DFT results

HfPd3Ga2 in P-3m1 was studied in r2SCAN, where its worst-axis ρ0λ equals 26.0 ×10⁻¹⁶ Ω m².